{"compound": "dissociative electron capture by gaseous C2F to give CF⁻ and atomic carbon", "system": "parent molecule: fluoroethynyl radical", "method": "r2SCAN-D4//ωB97X-D3(BJ)", "remark": "not checked against measurements", "thermochemical threshold at 0 K [eV]": 4.73}
{"compound": "the gas-phase dissociative ionization e⁻ + MgI(NH2) → MgI⁺ + NH2 + 2 e⁻", "method": "B2GP-PLYP-D3(BJ)//ωB97X-D3(BJ)", "remark": "not checked against measurements", "thermochemical threshold at 0 K [eV]": 10.88}
{"compound": "the gas-phase ion-pair formation e⁻ + Ru(allyl)Br(CO)2 → Ru(allyl)(CO)2⁺ + Br⁻ + e⁻", "method": "ωB97M-V//ωB97X-D3(BJ)", "remark": "not checked against measurements", "thermochemical threshold at 0 K [eV]": 6.52}
{"compound": "reaction Sb(CF3)3(g) + e⁻ → Sb(CF3)2⁻(g) + CF3⁺(g) + e⁻", "method": "PBE0-D3(BJ)//ωB97X-D3(BJ)", "remark": "not checked against measurements", "thermochemical threshold at 0 K [eV]": 8.93}
{"compound": "gas-phase dissociative ionization e⁻ + TiCpBr → TiCp⁺ + Br + 2 e⁻", "method": "ωB97M-V//ωB97X-D3(BJ)", "remark": "not checked against measurements", "thermochemical threshold at 0 K [eV]": 10.26}
{"compound": "gas-phase electron-impact dissociative ionization e + InFI → InI⁺ + F + 2e", "method": "r2SCAN-D4//ωB97X-D3(BJ)", "remark": "not checked against measurements", "thermochemical threshold at 0 K [eV]": 11.79}
{"compound": "dissociative electron capture by gaseous AsOCl2 to give AsOCl⁻ and atomic chlorine", "method": "PBE0-D3(BJ)//ωB97X-D3(BJ)", "remark": "not checked against measurements", "thermochemical threshold at 0 K [eV]": -0.31}
{"compound": "gas-phase dissociative ionization e⁻ + HfEtCl3 → HfEtCl2 + Cl⁺ + 2 e⁻", "method": "r2SCAN-D4//ωB97X-D3(BJ)", "remark": "not checked against measurements", "thermochemical threshold at 0 K [eV]": 18.48}
{"compound": "gas-phase ion-pair formation e⁻ + MoCpMe2 → MoCpMe⁺ + CH3⁻ + e⁻", "method": "r2SCAN-D4//ωB97X-D3(BJ)", "remark": "not checked against measurements; a ground state's spin is unsure", "thermochemical threshold at 0 K [eV]": 8.43}
{"compound": "electron-impact ion-pair formation from gas-phase W(NH2) giving W⁺ + NH2⁻", "method": "ωB97M-V//ωB97X-D3(BJ)", "remark": "not checked against measurements; a ground state's spin is unsure", "thermochemical threshold at 0 K [eV]": 10.87}
{"compound": "gas-phase electron-impact dissociative ionization e + RuCl3Br → RuCl3⁺ + Br + 2e", "method": "ωB97M-V//ωB97X-D3(BJ)", "remark": "not checked against measurements; a ground state's spin is unsure", "thermochemical threshold at 0 K [eV]": 11.52}
{"compound": "gas-phase dissociative electron attachment e⁻ + BMe(OH) → B(OH) + CH3⁻", "method": "PBE0-D3(BJ)//ωB97X-D3(BJ)", "remark": "not checked against measurements", "thermochemical threshold at 0 K [eV]": 2.69}
{"compound": "ion-pair production in the gas phase (e + LaO(OH) → La(OH)⁺ + O⁻ + e)", "method": "r2SCAN-D4//ωB97X-D3(BJ)", "remark": "not checked against measurements", "thermochemical threshold at 0 K [eV]": 11.12}
{"compound": "the gas-phase dissociative ionization e⁻ + SnF2 → SnF⁺ + F + 2 e⁻", "method": "PBE0-D3(BJ)//ωB97X-D3(BJ)", "remark": "not checked against measurements", "thermochemical threshold at 0 K [eV]": 12.38}
{"compound": "the gas-phase dissociative ionization e⁻ + Zn(CF3) → Zn + CF3⁺ + 2 e⁻", "method": "r2SCAN-D4//ωB97X-D3(BJ)", "remark": "not checked against measurements", "thermochemical threshold at 0 K [eV]": 9.88}
{"compound": "gas-phase ion-pair formation e⁻ + SbMe2(NHMe) → SbMe(NHMe)⁺ + CH3⁻ + e⁻", "method": "PBE0-D3(BJ)//ωB97X-D3(BJ)", "remark": "not checked against measurements", "thermochemical threshold at 0 K [eV]": 9.02}